Calculated properties

zirconium in P6<sub>3</sub>/mmc, No. 194, diffusion of interstitial fluorine, highest saddle point along the three-dimensional migration path, F with 4 Zr in its first coordination shell by r2SCAN => shortest F-Zr distance 2.12 Å, distance of F from the nearest ideal Zr site 1.83 Å, length of F's hop 2.05 Å